{"compound": "TaNb5As2P4", "space_group": "Cm", "system": "neutral As vacancy (site 1 of 2), 36-atom cell, from the pure elements", "method": "PBEsol", "formation energy [eV]": 4.00}